With hybrid DFT (HSE06), we obtain for Pd2CuGe in Fm-3m an electronic density of states near the Fermi level (within about 0.2 eV) of 0.318 states/eV per atom and an average Fermi velocity of 10.39 10⁵ m/s. Calculations on β-Sn ([110]–[001] shear strain: +6.75%) with revTPSS yield an electronic density of states near the Fermi level (within about 0.2 eV) of 0.475 states/eV per atom, an average Fermi velocity of 12.72 10⁵ m/s, a strain energy E_s of 7.652 meV per atom and a tangential stress of 1.390 GPa. With DFT (PBEsol), we obtain for monoclinic strontium ruthenium oxide Sr3RuO6 in C2/m (uniaxial strain ∥ [100]: -0.5%) an electronic density of states near the Fermi level (within about 0.2 eV) of 0.489 states/eV per atom, a spin polarization near the Fermi level of 93.19 %, a max. atomic spin moment m_s of 1.272 Bohr magnetons, a strain energy E_s of 0.185 meV per atom and a uniaxial stress σ (positive in tension) of -0.704 GPa. Calculations on Co4Ru5 in I4/mmm with DFT (r2SCAN) yield an electronic density of states near the Fermi level (within about 0.2 eV) of 1.166 states/eV per atom. Calculations on monoclinic barium calcium manganese arsenide BaCaMn4As4 in Pm with hybrid DFT (HSE06) yield an electronic density of states near the Fermi level (within about 0.2 eV) of 0.196 states/eV per atom and a max. atomic spin moment m_s of 4.131 Bohr magnetons. Calculations on monoclinic silver gold antimonide Ag2AuSb4 in C2/m ((001)-plane biaxial strain: +1%) with optB88-vdW yield an electronic density of states near the Fermi level (within about 0.2 eV) of 0.500 states/eV per atom. With DFT-LDA, we obtain for orthorhombic Ni2AgCu5 intermetallic in Pmm2 (uniaxial strain ∥ [100]: -2%) an electronic density of states near the Fermi level (within about 0.2 eV) of 0.499 states/eV per atom. Calculations on tetragonal Mg4Sc5Ni intermetallic in P4/mmm (uniaxial strain ∥ [001]: -1%) with DFT (PBEsol) yield an electronic density of states near the Fermi level (within about 0.2 eV) of 1.024 states/eV per atom, a strain energy E_s of 0.320 meV per atom and a uniaxial stress σ (positive in tension) of -0.314 GPa.